First-principles data

* CdLiSr2 (space group Fm-3m, cubic): DFT-r2SCAN formation energy -0.17 eV/atom
* Bi2CdEu2 (space group Cmc21, orthorhombic): r2SCAN+rVV10 formation energy -0.85 eV/atom